DFT results

Task: estimate the r2SCAN result for ZnLa$_3$Si$_3$ [Imm2, orthorhombic].
Answer: per-atom electron population of the occupied La(5d) states 2.3, mean energy of the filled lanthanum 5d states measured from the Fermi level -1.89 eV, per-atom electron population of the occupied La(4f) states 0.1, mean energy of the filled lanthanum 4f states measured from the Fermi level -1.65 eV, per-atom electron population of the occupied Zn(3d) states 9.9 and mean energy of the filled zinc 3d states measured from the Fermi level -7.54 eV

Task: estimate the r2SCAN+rVV10 result for Li3PmSm2Te6 [C2/m].
Answer: splitting of the top two valence bands 0.04 eV

Q: What does r2SCAN give for Fe$_2$MnTaC [P4/mmm, tetragonal]?
A: The ΔE$_f$ is 0.1 eV/atom.

Task: estimate the r2SCAN result for Al$_5$Co$_6$Mn [Cmmm, orthorhombic].
Answer: average Bader volume of Mn 10.5 Å^3, average Bader volume of Co 16.8 Å^3 and average Bader volume of Al 5.1 Å^3